amorphous SiO2 with 4.1×10¹⁴ OH/cm², TiCl4 adsorbed on a full inhibitor layer of acetic acid (bound by AcOH + OH* → C2H3O2* + H2O; 3.4 per nm²), less one molecule per cell,, supercell area of 1.45 nm² | transition-state theory on rev-vdW-DF2//r2SCAN+rVV10 (remark: not checked against measurements; one patch of a glass that a learned potential made; the slab has a lower form; with estimated vibrations) | Arrhenius Ea for molecular desorption at 250 °C: 0.69 eV | log10 of the first-order rate constant for molecular desorption in s⁻¹ at 150 °C: 8.7 | log10 of the first-order rate constant for molecular desorption in s⁻¹ at 250 °C: 10.3 | log10 of the first-order rate constant for molecular desorption in s⁻¹ at 350 °C: 11.3